Crystal; Space group; System; Method; Result
Ru₂Al₃; No. 139; Ar bound to the Al vacancy, most favorable of the nonequivalent Al sites, Ar surrounded by 5 Ru and 9 Al atoms; DFT-r2SCAN; "lowest of the three local vibrational mode energies of Ar (host atoms fixed) 20 meV; second-lowest of the three local vibrational mode energies of Ar (host atoms fixed) 24 meV; highest vibrational mode energy ħω of Ar (host atoms fixed) 24 meV"
ScAl; Pm-3m; Ar migration by the interstitial mechanism, at the highest saddle for diffusion in three dimensions, Ar next to 4 Sc and 3 Al, host Sc/Al displaced off the lattice sites; DFT-r2SCAN; "ħω of Ar (softer of two modes perpendicular to the path, fixed host) 26 meV; higher vibrational energy ħω of Ar perpendicular to the migration path (host atoms fixed) 44 meV"
aluminum; No. 225; migration of the Ar interstitial, Ar on an Al site with the Al atom pushed out at rest, highest saddle for 3D diffusion, Ar coordinated by 7 Al, host Al displaced from lattice sites; DFT-r2SCAN; "ħω of Ar (softer of two modes perpendicular to the path, fixed host) 22 meV; higher vibrational energy ħω of Ar perpendicular to the migration path (host atoms fixed) 26 meV"
rhodium aluminide; No. 221; Ar interstitial (Arᵢ), ground-state configuration, Ar adjacent to 2 Al and 4 Rh; DFT-r2SCAN; "lowest of the three local vibrational mode energies of Ar (host atoms fixed) 35 meV; second-lowest of the three local vibrational mode energies of Ar (host atoms fixed) 38 meV; highest vibrational mode energy ħω of Ar (host atoms fixed) 41 meV"